Computed values

Compound	Case	Functional	Remark	Result
clean copper (111) surface	reaction [C4H9O3P]H* + RuO4 → [C4H9O3P]ORuO2(OH)* at a full inhibitor layer of butylphosphonic acid (bound by BuPO3H2 → PC4H10O3* + ½ H2; 5.4 per nm²), 1.48 nm² supercell, gas pressure 10 Pa	transition-state theory on optB88-vdW//r2SCAN+rVV10	not checked against measurements; with estimated vibrations	base-10 logarithm of the reverse rate coefficient in s⁻¹ at 250 °C -4.8; log10 of the fraction of impinging molecules that react at 250 °C -9.4
bare TiN(100) slab	reaction [CH3O]* + Mo(NtBu)2(NMe2)2 → NMe2* + [CH3O]Mo(NtBu)2(NMe2) (Mo(NtBu)2(NMe2)2 = bis(tert-butylimido)bis(dimethylamido)molybdenum) at a full inhibitor layer of trimethoxy(propyl)silane (bound by Si(nPr)(OMe)3 → SiC5H13O2* + CH3O*; 1.7 per nm²), less one molecule per cell,, 1.78 nm² supercell, gas pressure 10 Pa	transition-state theory on rev-vdW-DF2//r2SCAN+rVV10	not checked against measurements; from a constrained structure, not a true saddle; in the adsorbed product the ligand only bridges to the surface; the constraint may raise the top; the products lie above the transition state; with estimated vibrations	base-10 logarithm of the reverse rate coefficient in s⁻¹ at 250 °C 8.8
clean ruthenium (0001) surface	reaction Ru(cymene)(chd) → Ru(cymene)* + chd* (Ru(cymene)(chd) = (1,3-cyclohexadiene)(p-cymene)ruthenium), 1.01 nm² supercell, gas pressure 10 Pa	transition-state theory on rev-vdW-DF2//r2SCAN+rVV10	this method missed its lab check on sticking probabilities; a higher saddle may lie on the way; crowded by its periodic images	base-10 logarithm of the reverse rate coefficient in s⁻¹ at 250 °C -0.1; log10 of the fraction of impinging molecules that react at 250 °C 0.0
clean tungsten (110) surface	reaction C2H5O* → C2H5* + O* at a full inhibitor layer of ethanol (bound by EtOH → C2H5O* + ½ H2; 6.7 per nm²), 1.48 nm² supercell	transition-state theory on r2SCAN+rVV10	this method missed its lab check on layers' densities and losses; a lower path may exist; the products may lie far above their lowest places	base-10 logarithm of the reverse rate coefficient in s⁻¹ at 250 °C -7.1
amorphous Al2O3 surface with an OH density of 7.2 nm⁻²	reaction W(CO)6 → W(CO)5* + CO, 1.11 nm² supercell, gas pressure 10 Pa	transition-state theory on HSE06-D3(BJ)//r2SCAN+rVV10	r2SCAN+rVV10 missed its lab check on sticking probabilities; one patch of a glass that a learned potential made; other bonds change too; the slab has a lower form	base-10 logarithm of the reverse rate coefficient in s⁻¹ at 250 °C 5.3; log10 of the fraction of impinging molecules that react at 250 °C -9.9
amorphous HfO2 surface with an OH density of 6.7 nm⁻²	reaction [C2H3O2]* + HfCl4 → Cl* + [C2H3O2]HfCl3* at a full inhibitor layer of acetic acid (bound by AcOH + OH* → C2H3O2* + H2O; 6.7 per nm²), less one molecule per cell,, 1.19 nm² supercell, gas pressure 10 Pa	transition-state theory on ωB97M-V//r2SCAN+rVV10	not checked against measurements; an unconfirmed saddle; in the adsorbed product the ligand only bridges to the surface; one patch of a glass that a learned potential made; with estimated vibrations	base-10 logarithm of the reverse rate coefficient in s⁻¹ at 250 °C -0.1
clean molybdenum (110) surface	reaction Mo(CO)6 → Mo(CO)6* (between the inhibitors) at a full inhibitor layer of butylamine (bound by BuNH2 → C4H10N* + ½ H2; 5.9 per nm²), less one molecule per cell,, 1.54 nm² supercell, gas pressure 10 Pa	transition-state theory on r2SCAN+rVV10	not checked against measurements; from a constrained structure, not a true saddle; the top may be a constrained point on the way into the layer; with estimated vibrations	base-10 logarithm of the reverse rate coefficient in s⁻¹ at 250 °C -31.5; log10 of the fraction of impinging molecules that react at 250 °C -16.6
clean platinum (111) surface	reaction Hf(NMe2)4 → C8H23HfN4* + H* (by C-H scission; Hf(NMe2)4 = tetrakis(dimethylamido)hafnium) at a full inhibitor layer of butanethiol (bound by BuSH → C4H9S* + ½ H2; 5.4 per nm²), less one molecule per cell,, 1.67 nm² supercell, gas pressure 10 Pa	transition-state theory on r2SCAN+rVV10	not checked against measurements; a product has no bond to the surface, and might desorb; an unconfirmed saddle; with estimated vibrations	base-10 logarithm of the reverse rate coefficient in s⁻¹ at 250 °C 7.2
methylated a-SiO2 (SiOCH model) with 2.8 Si-CH3 and 1.4 OH per nm²	reaction Ru(chd)(CO)3 → Ru(chd)(CO)2* + CO (Ru(chd)(CO)3 = tricarbonyl(1,3-cyclohexadiene)ruthenium) at a full inhibitor layer of (dimethylamino)trimethylsilane (bound by SiMe3(NMe2) + H* → SiC3H9* + C2H7N; 0.7 per nm²), 1.45 nm² supercell, gas pressure 10 Pa	transition-state theory on ωB97M-V//r2SCAN+rVV10	not checked against measurements; a product has no bond to the surface, and might desorb; one patch of a glass that a learned potential made; the slab may have a lower form; with estimated vibrations	base-10 logarithm of the reverse rate coefficient in s⁻¹ at 250 °C 11.7; EA (Arrhenius) for volatile product desorption at 250 °C 0.20 eV; 250 °C desorption rate constant of the gaseous product, as log10(k/s⁻¹) 12.8
clean C54-TiSi2(001)	reaction C5H13O2Si* → C3H7* + C2H6O2Si* at a full inhibitor layer of trimethoxy(propyl)silane (bound by Si(nPr)(OMe)3 → SiC5H13O2* + CH3O*; 1.3 per nm²), 1.57 nm² supercell	transition-state theory on optB88-vdW//r2SCAN+rVV10	r2SCAN+rVV10 missed its lab check on layers' densities and losses; other bonds change too; the products may lie far above their lowest places; the slab has a lower form	base-10 logarithm of the reverse rate coefficient in s⁻¹ at 250 °C 3.7
wurtzite CoO(0001) with 5.7 bridging OH per nm² (a model of native cobalt oxide)	reaction O-H* + Hf(OiPr)4 → O-Hf(OiPr)3* + iPrOH (Hf(OiPr)4 = tetraisopropoxohafnium), 1.40 nm² supercell, gas pressure 10 Pa	transition-state theory on rev-vdW-DF2//r2SCAN+rVV10	this method missed its lab check on sticking probabilities; this method nearly closes the oxide's gap	base-10 logarithm of the reverse rate coefficient in s⁻¹ at 250 °C 12.2; log10 of the fraction of impinging molecules that react at 250 °C 0.0